bimolecular gas-phase addition step CH4 + MoO2Cl2 → Mo(CH3O)(OH)Cl2 by PW6B95-D3(BJ) on a saddle from the learned potential OrbMol-v2 (remark: not checked against measurements; DFT didn't confirm this saddle) => electronic energy change from the separated reactants to the transition structure on the singlet potential energy surface 316.4 kJ mol⁻¹
wolfram (W) (Im-3m), relaxed [111] tensile loading at a fixed hydrostatic pressure of −2 GPa, stress and strain measured from equilibrium at that pressure by DFT-r2SCAN => shortest interatomic distance d(W–W) at the highest stress for pairs that were neighbours before straining 2.7 Å, maximum W-W distance at maximum stress among pairs that are neighbors at zero strain 3.44 Å
gas-phase dissociation SnCl3(OEt) → SnCl3 + OEt by PBE0-D3(BJ)//ωB97X-D3(BJ) (remark: not checked against measurements; a structure keeps a stray imaginary mode) => BDE(0 K) 2.84 eV
rs-MgO (16-f.u. supercell, 2 Mg replaced with Be), one quasi-random cell, (111) film clamped to the lattice of NbN, space group P1, pseudocubic axes a ≤ b ≤ c by r2SCAN+rVV10 (remark: not checked against measurements) => unit-cell edge length a 4.288 Å, lattice parameter b 4.296 Å, c lattice parameter 4.340 Å, V_cell/Z 19.91 Å³, max. cell-angle deviation from 90° 3.5 °